First-principles data

[r²SCAN] Al in place of Si at the coincidence phase boundary where Si-terminated NiSi2(111) meets Si-terminated 3C-SiC(111), solute in place of Si, 1.0 Å away from the interface plane, areal density one solute per 1.13 nm², 9:13 cell matching, rotation angle 13.9°, SiC in-plane strains of 2.9% and 2.9% (remark: not checked against measurements; an idealized interface, with no sites tried inside the SiC): E_seg vs. substitutional solute in bulk NiSi2 (E_seg < 0: segregation favored) = 0.66 eV
[r²SCAN] Ru substituting for Ni at the coincidence interface of Si-terminated NiSi2(111) with O-terminated α-quartz SiO2(0001), solute on the most open Ni site, one per 0.88 nm², 7:4 cell match, 19.1° rotation, SiO2 strain 2.4% and 2.4% (remark: not checked against measurements; an idealized interface, with no sites tried inside the SiO2; the partner has distorted): E_seg vs. substitutional solute in bulk NiSi2 (E_seg < 0: segregation favored) = 0.71 eV
[r²SCAN] As substituting for Si at the coincidence NiSi2–TiN interface (Si-terminated NiSi2(111), Ti-terminated TiN(111)), Γ = 1/0.88 atoms/nm², 7:12 interface supercell, twisted by 10.9°, TiN lattice strained -2.8% and -2.8% (remark: not checked against measurements; an idealized interface, with no sites tried inside the TiN): min E_seg vs. substitutional solute in bulk NiSi2 (E_seg < 0: segregation favored) = -0.75 eV
[r²SCAN] substitutional Mn on the Ni sublattice at the Σ5 (210)/[001] STGB in fluorite NiSi2, substitutional at the most compressed Ni site, one solute per 1.30 nm² (remark: not checked against measurements): E_seg vs. substitutional solute in bulk NiSi2 (E_seg < 0: segregation favored) = 0.96 eV